Computed values

| crystal | symmetry | system | functional | remark | result |
|---|---|---|---|---|---|
| UNI | P4/nmm | - | HSE06+D3(BJ) | - | largest spin moment on one atom 1.586 μB |
| 3R-niobium disulfide | - | uniaxial [11-20] strain of +2% | DFT-LDA | doubtful: the average over energy may be far from the value at the Fermi level itself, and can even change the other way | density of states within about 0.2 eV of the Fermi level 0.896 states/eV per atom |